reaction SiH2Cl2* → SiH2Cl* + Cl* on Si-terminated PtSi(011) (axes b < a < c) precovered with 6.3 Cl per nm², in-plane cell area 1.58 nm²
functional: r²SCAN+rVV10//rev-vdW-DF2
remark: the same calculation in rev-vdW-DF2 missed its lab check on clean surfaces' barriers; the barrier may be too high, as the path starts above the reactants' lowest state; the surface itself rearranges; the layer rearranges into a higher form than its reference, and a lower one may exist
transition-state energy relative to the gas-phase reactant: 2.07 eV

CH3OH(ad) → CH2OH(ad) + H(ad) on Mo(110) with toluene precoverage 1.1 nm⁻², in-plane cell area 1.75 nm²
functional: optB88-vdW//rev-vdW-DF2
remark: the same calculation in rev-vdW-DF2 missed its lab check on clean surfaces' barriers; any barrier to entering the layer is left out
transition-state energy relative to the gas-phase reactant: -0.01 eV